compound  symmetry  functional  net moment without 4f moments [μB per formula unit]  magnetisation without 4f moments [T]  spin polarisation at Fermi level percent without 4f moments
CoHo5Sb2  Pnma  r²SCAN+rVV10  0.20  0.012  32